First-principles data

| crystal | system | method | remark | bond length F-Mo [Å] | shortest hydrogen-bond length from H to its acceptor (accepted from N) [Å] | height above the adsorbate-free surface's top heavy atom [Å] |
|---|---|---|---|---|---|---|
| β-Si3N4(0001) with 6.0 OH and 6.0 NH per nm² | F atom (bonded to Mo; accepting 2 H bonds from N) of intact adsorbed MoF6, coverage 0.67 per nm² | r²SCAN+rVV10 | the surface is metastable, as it has a lower form; a bond of the surface opens | 1.97 | 1.99 | 0.6 |